Calculated properties

4H-SiC, germanium–aluminum defect pair (Ge<sub>Si</sub>–Al<sub>Si</sub>), 4H polytype, charge 0, spin 1/2, on the hexagonal site of Si and the hexagonal site of Si, about C1 symmetry, nucleus: Si with 4 C at 1.87 to 1.90 Å, 1.87 Å from the atom with the most spin
functional: HSE06
remark: probably depends on the cell's size; rough, as it's sensitive to the k-mesh; the isotropic part lacks core polarization
²⁹Si HFC A<sub>xx</sub> (principal value of smallest magnitude): 14.2 MHz
intermediate-magnitude principal value of the ²⁹Si hyperfine tensor: 22.7 MHz
largest-magnitude principal value of the ²⁹Si hyperfine tensor: 23.7 MHz

diamond cubic Si [Fd-3m], Au on Si's site next to interstitial Fe, charge 0, spin 3/2, about Cs symmetry, nucleus: Si with 4 Si at 2.34 to 2.41 Å and 1 Fe at 2.40 Å, 2.4 Å from the atom with the most spin, mean of 2 alike
functional: HSE06
remark: the isotropic part lacks core polarization
²⁹Si HFC A<sub>xx</sub> (principal value of smallest magnitude): 0.41 MHz
intermediate-magnitude principal value of the ²⁹Si hyperfine tensor: 2.33 MHz
largest-magnitude principal value of the ²⁹Si hyperfine tensor: 6.64 MHz